DFT results

According to r2SCAN meta-GGA, Ag2PdLa5 in Pbam, #55 has a La–Pd nearest-neighbor distance of 2.80 Å and a La–Ag nearest-neighbor distance of 3.15 Å. At the r2SCAN+rVV10 level, Na5I4Cl in I4/mmm shows an electron density-of-states effective mass of 0.32 m_e, a NC (300 K) of 4.5e+18 cm^-3, an energy separation to the next conduction band of 0.89 eV, a valence-band hole effective mass of 2.0 m_e, a m*_DOS,h of 5.3 m_e and a NV (300 K) of 3.1e+20 cm^-3. According to r2SCAN meta-GGA, Sn6Nb6Hf in P6/mmm, #191 has a 5p orbital population per Sn atom (occupied states) of 2.7 and a centre of gravity of the occupied Sn 5p states with respect to the Fermi energy of -3.12 eV. At the r2SCAN meta-GGA level, Cu3CoLa4 in Pmm2, #25 shows a volume magnetization μ0M of 0.021 T and a spin polarization P at the Fermi energy of -3 %. At the r2SCAN meta-GGA level, RhPdGe2 in P21/m shows a bulk modulus B of 155 GPa. At the r2SCAN+rVV10 level, C22H16F6N4O8S2U in P-1, #2 shows a mean net atomic charge of N from Bader analysis of -1.33 e, a mean net atomic charge of H from Bader analysis of 0.10 e, a mean net atomic charge of U from Bader analysis of 3.03 e, a mean net atomic charge of C from Bader analysis of 0.35 e, a mean net atomic charge of O from Bader analysis of -1.26 e and a mean net atomic charge of S from Bader analysis of 3.49 e. According to r2SCAN meta-GGA, HfTiInN in P-3m1 (remark: metallic, and in good metals electrons carry most of the heat) has an electronic thermal conductivity κe at 300 K estimated using the Wiedemann-Franz law of 21 W m⁻¹ K⁻¹, a ratio of bulk modulus to shear modulus of 1.51, a longitudinal elastic wave velocity (vl) of 5.48 km s⁻¹, a shear sound velocity of 3.25 km s⁻¹, an average sound velocity of 3.60 km s⁻¹, a Debye temperature θD of 429 K and a κL,min of 1.1 W m⁻¹ K⁻¹. According to r2SCAN meta-GGA, Cs3RbCu2F9 in P-3m1 has a mean net atomic charge of Cs from Bader analysis of 0.92 e, a mean net atomic charge of Rb from Bader analysis of 0.90 e, a mean net atomic charge of Cu from Bader analysis of 1.57 e and a mean net atomic charge of F from Bader analysis of -0.76 e.